Computed values

[our DFT code (LDA, rigid bands)] F|Ge1Si1|H at +1.2% strain with 15×10¹² electrons per cm²: electric-field-induced band gap shift = 24 meV
[VASP (PBE, rigid bands)] CH3|Si4|CH3 at −2% strain with 5×10¹² holes per cm²: electric-field-induced band gap shift = -34 meV, gate voltage = 0.597 V, capacitance-equivalent oxide thickness = 1.84 nm
[VASP (PBE, rigid bands)] H|Si1Ge1|CH3 at +1% strain with 5×10¹² holes per cm²: electric-field-induced band gap shift = -44 meV
[our DFT code (LDA, charged gate)] H|Ge2Si1|H at −1% strain with 5×10¹² electrons per cm²: electric-field-induced band gap shift = 26 meV, gate voltage = 1.25 V, capacitance-equivalent oxide thickness = 1.83 nm
[our DFT code (LDA, rigid bands)] CN|Si6|H at −3% strain with 4.5×10¹² electrons per cm²: electric-field-induced band gap shift = -62 meV, gate voltage = -3.54 V, capacitance-equivalent oxide thickness = 2.00 nm
[our DFT code (LDA, rigid bands)] Br|Ge1Si1|CN at −0.37% strain with 24×10¹² electrons per cm²: electric-field-induced band gap shift = 33 meV, gate voltage = 1.27 V, capacitance-equivalent oxide thickness = 1.39 nm
[our DFT code (LDA, rigid bands)] H|Ge1Si2|CN at +2.72% strain with 11.5×10¹² electrons per cm²: electric-field-induced band gap shift = 10 meV, gate voltage = 1.27 V, capacitance-equivalent oxide thickness = 1.73 nm
[VASP (PBE, rigid bands)] H|Si2Ge2|CH3 at −3% strain with 16.5×10¹² holes per cm²: electric-field-induced band gap shift = -125 meV
[our DFT code (LDA, rigid bands)] H|Ge1Si2|H with 6×10¹² holes per cm²: electric-field-induced band gap shift = 73 meV